We ran transition-state theory on HSE06-D3(BJ)//r2SCAN+rVV10 on the reaction [C4H9O3P]H* + RuCp2 → [C4H9O3P]Ru(C5H5)* + CpH (RuCp2 = bis(cyclopentadienyl)ruthenium) at a full inhibitor layer of butylphosphonic acid (bound by BuPO3H2 + OH* → PC4H10O3* + H2O; 3.4 per nm²), less one molecule per cell, on amorphous SiO2 with 4.1 OH per nm² (1.45 nm² cell, gas at 10 Pa) (remark: not checked against measurements; one patch of a glass that a learned potential made; the slab has a lower form; with estimated vibrations) and found that its base-10 logarithm of the per-site net rate in s⁻¹ at 150 °C, assuming no competing reactions is -17.6, its base-10 logarithm of the per-site net rate in s⁻¹ at 250 °C, assuming no competing reactions is -14.4 and its base-10 logarithm of the per-site net rate in s⁻¹ at 350 °C, assuming no competing reactions is -12.2.
When polar orthorhombic Pca2₁ HfO2 with La on an Hf site paired with a vacant O site at the 180° domain wall on (010) (with the tetragonal pattern reversed and the polar layers in register, which is locally Pbca, charge +1, defect at (0, 0, 0) and (0.25, -0.25, -0.25) of the non-polar parent's cell, 3-fold O site, one defect per 53 Å² of wall, wall moving with oxygen crossing the cation plane) is calculated with PBEsol on r2SCAN+rVV10 geometries (remark: not checked against measurements), the activation energy for motion of an equal area of pristine domain wall is 0.806 eV.
When the reaction Rh(C2H4)2Cp(g) + 5 (CH3)2NNH2(g) → Rh(s) + 5 CH3NCH2(g) + 2 C2H4(g) + 5 HCN(g) + 15/2 H2(g) is calculated with optB88-vdW//rev-vdW-DF2 (remark: this method missed its lab check, putting depositions too far uphill), the E_elec(products) − E_elec(reactants) is 8.11 eV, the Gibbs free energy change at 200 °C for gaseous reactants and products each at 1 bar is -3.75 eV, the Gibbs free energy change at 300 °C for gaseous reactants and products each at 1 bar is -5.73 eV and the Gibbs free energy change at 400 °C for gaseous reactants and products each at 1 bar is -7.73 eV.
We ran r2SCAN on interstitial Co in 4H-SiC (P63mc) (net spin 2 μB at charge +1 and 1 μB at charge 0, in a metastable form at charge +1) (remark: one charge is never the lowest (negative U); from an extrapolated curve; such barriers missed their lab check, and real ones can be far lower) and found that its classical electron capture barrier at charge +1 from the configuration coordinate diagram is 1.34 eV.
When dissociation of adsorbed CH3CO into CH2CO* and H* on Si-terminated CoSi2(111) is calculated with optB88-vdW//rev-vdW-DF2 (remark: the same calculation in rev-vdW-DF2 missed its lab check), the activation barrier relative to the adsorbed reactant is 1.30 eV.
When the jump of one solute Sb atom into a neighboring Nb vacancy in niobium (Im-3m, no. 229) (2.86 Å jump with fractional vector 0.5, 0.5, 0.5) is calculated with LAK + a wind-force scattering model (remark: the same calculation in r2SCAN missed its lab check; its sign is often wrong in transition metals), the wind effective charge–resistivity product K for current along the hop direction (negative if the atom is pushed with the electrons) is 95 μΩ cm.
When the reaction SiCl2* → SiCl* + Cl* on Co/Si-terminated CoSi(100) precovered with 10.2 O per nm² (1.17 nm² cell) is calculated with rev-vdW-DF2 (remark: this method missed its lab check on clean surfaces' barriers; the layer has a lower arrangement that the search missed; the saddle has no imaginary mode on a rigid slab; the surface itself rearranges; the layer rearranges into a lower form than its reference; may include a further rebuilding of the surface), the saddle-point energy with respect to the gaseous reactant is -2.31 eV and the coverage-induced shift of the transition-state energy from its clean-surface value, both relative to the gas phase is -0.12 eV.
We ran harmonic transition-state theory on rev-vdW-DF2 on the reaction CH* → C* + H* on Si/Ti-terminated C54-TiSi2(131) (axes a < b < c) (remark: this method missed its lab check on barriers) and found that its 200 °C forward rate constant, log10(k/s⁻¹) is -1.9, its 300 °C forward rate constant, log10(k/s⁻¹) is 0.7 and its 400 °C forward rate constant, log10(k/s⁻¹) is 2.6.
When the gas-phase dissociative electron attachment e⁻ + WF2Cl → WFCl + F⁻ is calculated with PBE0-D3(BJ)//ωB97X-D3(BJ) (remark: not checked against measurements; a ground state's spin is unsure), the thermodynamic threshold energy at 0 K is 2.45 eV.
We ran HSE06 on r2SCAN geometries on an In atom (bonded to 5 O and 1 H; to 6 O without the defect; 1.79 Å from the defect) at an O vacancy holding one H (charge -1; as H on metal; the missing O was bonded to 2 In and 1 Ga; nearest metals Ga at 1.5 Å, In at 2.0 Å, In at 2.4 Å, Ga at 3.0 Å and Ga at 3.4 Å) in amorphous In-Ga oxide (In:Ga = 1:2) (remark: such values missed their lab check, which had only other elements; a learned potential made the glass; metals trap two of the electrons, and in HSE06 such forms are almost never as stable as charge +1) and found that its C_Q(¹¹⁵In) is -335 MHz.
When AlF-covered Al/Rh-terminated RhAl(110) (1.01 nm² cell) is calculated with r2SCAN+rVV10//rev-vdW-DF2 (remark: not checked against measurements), the average chemisorption or physisorption energy per adsorbate at 11.9 per nm², negative if bound is -3.05 eV.
We ran r2SCAN ΔSCF on HSE06+D3(BJ) geometries on a Hf atom (bonded to 7 O at 2.01 to 2.28 Å and 1 H at 2.27 Å; bonded to the added H; 5.7 Å into the amorphous HfO2 from the interface) at interstitial H (charge +1; 3.7 Å into the amorphous HfO2 from the interface) in a stack of amorphous HfO2/monolayer MoS2 stack (remark: atoms' shifts narrowly missed their lab check; one small model of the interface; the frozen core made Hf's shifts 21% too large in test molecules) and found that its Hf 4f core-level shift (CLS) referenced to the same atom in the defect-free cell is 0.45 eV.
We ran HISS on interstitial O near the interface of amorphous SiO2 on amorphous InGaZnO4 (1.7 Å into the amorphous InGaZnO4 from interface 2, bonded to 1 O at charge +2, bonded to 1 Ga + 1 In + 1 Zn at charge -2, Fermi level at the VBM of amorphous InGaZnO4, against O2 molecules) (remark: one site in one model; not checked against measurements) and found that its defect formation energy in charge state +1 is -0.57 eV and its defect formation energy in charge state 0 is 0.85 eV.
When interstitial Co in amorphous Al2O3 (mean over cells' lowest sites) is calculated with HSE06 on r2SCAN geometries (remark: not checked against measurements; a learned potential made the glass), the E(+2/+1) - E_VBM is 3.66 eV and the E(+1/-1) - E_VBM is 4.52 eV.
We ran r2SCAN on an H-occupied O vacancy in amorphous In-Ga oxide with In:Ga = 1:1 (charge -1, with H bonded to In at 1.73 Å, and 2.33 Å from the nearest O) (remark: a learned potential made the glass; this method's wavenumbers just missed their lab check) and found that its harmonic ν_max of H is 1788 cm⁻¹ and its q_Bader(H) is -0.36 e.
We ran LAK on r2SCAN geometries on an O atom (bonded to 2 In and 2 Zn; 3.02 Å from the defect) at an O vacancy holding one H (charge +1; as H on metal; the missing O was bonded to 1 In and 3 Zn; nearest metals Zn at 1.9 Å, In at 1.9 Å, Zn at 2.1 Å, Zn at 2.6 Å and Zn at 3.3 Å) in amorphous indium-zinc oxide (1:1 In:Zn) (remark: such values missed their lab check; a learned potential made the glass) and found that its ¹⁷O quadrupole coupling C_Q (eQV_zz/h) is 3.42 MHz.
When an In atom (bonded to 6 O; 3.89 Å from the defect) at an O vacancy holding one H (charge -1; as H on metal; the missing O was bonded to 2 In and 1 Zn; nearest metals Zn at 1.7 Å, In at 1.7 Å, In at 2.3 Å, Zn at 3.2 Å and In at 3.3 Å) in amorphous InGaZnO4 of low density (5.53 g/cm³) is calculated with r2SCAN (remark: such values missed their lab check, which had only other elements; a learned potential made the glass; metals trap two of the electrons, and in HSE06 such forms are almost never as stable as charge +1; the sign means little, as η is near 1), the C_Q(¹¹⁵In) is 322 MHz and the ηQ is 0.97.
When a metal with a share of the trapped electrons at an O vacancy holding one H (charge -1; with two electrons trapped on metals) in In-Ga-Zn oxide (amorphous, 1:3:6 metal atomic ratio) is calculated with HSE06 ΔSCF on r2SCAN geometries (remark: not checked against measurements; a learned potential made the glass; without the cell's charged background, about 0.2 eV higher per unit of positive charge; most sites may ionize in a larger cell; some sites include a lasting rearrangement of the glass; most sites are probably less stable than at charge +1), the Zn 2p binding energy minus its mean value in the defect-free film (averaged over 9 Zn sites) is -0.19 eV, the lowest Zn 2p chemical shift from the mean zinc binding energy in the defect-free film (9 sites where the atom is zinc) is -0.89 eV and the Zn 2p BE shift vs. the defect-free film's Zn mean (highest of 9 sites occupied by Zn) is 0.33 eV.
We ran r2SCAN+rVV10 on polar orthorhombic (Pca21) Hf0.5Zr0.5O2 with In on 12.5% of the cation sites and Nb on 12.5% of the cation sites (stress-free, one quasi-random Hf12Zr12In4Nb4O64 cell) and found that its crystal density is 7.905 g/cc and its effective polar phonon wavenumber is 300 cm⁻¹.
When a neutral B atom interacting with a neutral Os atom in vacuum (lowest electronic state found, head-on collision, by centre-of-mass energy) is calculated with scalar-relativistic MP2 (remark: not checked against measurements), the turning-point distance for a collision energy of 1000 eV is 0.4183 Å and the turning-point distance for a collision energy of 3000 eV is 0.2738 Å.
We ran PBEsol on GaTa4Se8 (F-43m) (r2SCAN structure) and found that its Fermi velocity averaged over the Fermi surface is 1.59 ×10⁵ m/s.
When Er on Ge's site in alpha-GeTe (R3m) is calculated with HSE06 (remark: a further charge may be stable; this method missed its lab check), the highest thermodynamically stable charge state is 1 e and the lowest stable charge state is 0.00 e.
When the first transition state in the aqueous cleavage of the Si-O bond of Si(OSiH3)F2-OSiH3 (a cluster model of SiO2) by water (helped by ethylenediamine) (3 further explicit waters, etchant at 1 mol/L, associative path; at this point: Si-O forms) is calculated with B3LYP-D4/C-PCM, the Si–O(leaving group) distance is 1.611 Å, the magnitude of the imaginary frequency ν‡ is 117 cm⁻¹, the bond-forming Si–O distance is 2.390 Å and the angle of the bond being formed to the leaving-group bond is 81 degrees.
We ran transition-state theory on RPBE on a single Mo adatom on one pseudomorphic layer of Ir grown on Cu(111) (remark: not checked against measurements; the added element's arrangement is assumed; the prefactor is assumed, and may be tenfold off) and found that its Γ_hop per path in the easiest direction at 25 °C is 14000 s⁻¹, its Γ_hop per path in the easiest direction at 100 °C is 950000 s⁻¹, its Γ_hop per path in the easiest direction at 250 °C is 1.3e+08 s⁻¹ and its Γ_hop per path in the easiest direction at 400 °C is 2.1e+09 s⁻¹.
We ran ωB97M-V/SMD//B3LYP-D4 with 12 explicit outer waters plus a DLPNO-CCSD(T) correction found without them on the aqueous-phase conversion of [Bi(H2O)8]³⁺ to [Bi(SO4)(H2O)6]⁺ by uptake of SO4²⁻ and loss of 2 H2O (ligand, in any protonation state: sulfate) (remark: the same calculation in ωB97M-V/SMD missed its lab check; the method's mean absolute error on like measurements is 2.3 log units) and found that its log10 of the stability constant at 25 °C is 8.7.
When a Cl interstitial (Cl_i) in AlZr3 (Pm-3m, no. 221) is calculated with PBEsol + defect scattering theory (remark: not checked against measurements), the residual resistivity per atomic percent in the dilute limit is 33.2 μΩ cm per at.%.
We ran rev-vdW-DF2 on dissociation of adsorbed Ru(OH) into Ru* and OH* on Ru(10-15) and found that its length of the breaking Ru-O bond in the transition state is 2.70 Å, its absolute value of the transition-state imaginary frequency, frozen slab is 173 cm⁻¹, its q_Bader(ads) at the TS is -0.44 e and its zero-point energy correction to the forward activation energy is -0.01 eV.
We ran r2SCAN on an In atom (bonded to 5 O; 3.66 Å from the defect) at an O vacancy (charge 0; the missing O was bonded to 1 In, 1 Ga and 1 Zn; nearest metals Ga at 1.6 Å, Zn at 1.6 Å, In at 2.0 Å, In at 3.5 Å and Ga at 3.6 Å) in In-Ga-Zn oxide (amorphous, 2:1:2 metal atomic ratio) (remark: such values missed their lab check, which had only other elements; a learned potential made the glass) and found that its C_Q(¹¹⁵In) is -216 MHz and its ηQ is 0.89.
We ran r2SCAN on Cl on O's site next to N on O's site in monoclinic ZrO2 (P21/c) (charge 0, on the O site with 3 Zr at 2.05 to 2.16 Å and the O site with 4 Zr at 2.15 to 2.27 Å, atom: Cl with 5 Zr at 2.44 to 3.29 Å and 9 O at 2.63 to 3.04 Å, part of the defect) and found that its Cl Bader charge q (ground state) is -0.69 e.
When Ti-site-substituted SrTiO3 in the perovskite structure (1 Hf per 4 f.u.) ((001) film clamped to the lattice of SrRuO3, space group P4) is calculated with r2SCAN+rVV10 (remark: not checked against measurements; functionals give different space groups; for one orientation of the dopants), the average distance from Sr to its bonded neighbors is 2.733 Å, the shortest Sr bond length is 2.567 Å, the Sr effective coordination number is 10.8, the maximum Sr displacement from the ideal position is 0.11 Å, the average distance from Hf to its bonded neighbors is 2.054 Å and the shortest Hf bond length is 2.050 Å.
We ran r2SCAN ΔSCF on a substitutional Be dopant (BeSi) in diamond cubic silicon (charge -2, atom: Si with 1 Be at 2.21 Å and 3 Si at 2.36 Å, 2.2 Å from the defect) (remark: such values missed their lab check; one k-point can split like atoms by about 0.3 eV; the frozen core may make Si's shifts 10 to 20% too large) and found that its ΔBE(Si 2p) vs. defect-free bulk is -1.24 eV, its initial-state Si 2p binding-energy shift with respect to the pristine crystal is -1.24 eV and its core-hole screening component of the silicon 2p XPS chemical shift vs. the defect-free crystal is 0.00 eV.
We ran r2SCAN on an O atom (neighbours Ga at 1.79 Å (which has 3 O), Ga at 1.99 Å (5 O), In at 2.14 Å (5 O); 2.1 Å from the defect) at an O vacancy (charge +1; the missing O was bonded to 2 Ga and 1 Zn; nearest metals Zn at 2.0 Å, Ga at 2.3 Å, Ga at 2.4 Å, Ga at 3.0 Å and In at 3.4 Å) in amorphous In-Ga-Zn oxide (In:Ga:Zn = 1:3:2) (remark: a learned potential made the glass; this form is never the stable one in HSE06) and found that its s-like net spin within the atom's PAW radius is 0.008 electrons and its p contribution to the atom's net spin in its projector augmented-wave (PAW) sphere is 0.066 electrons.